First-principles data

formula	space group	case	method	remark	result
rock-salt InP	Fm-3m	-	DFT-LDA	-	second-order elastic constant C44 30.54 GPa
GaS	-	sheet	DFT (PBEsol)	doubtful	average nearest-neighbour interatomic distance 2.328 Å; average S-site bond length (3 nearest neighbors) 2.328 Å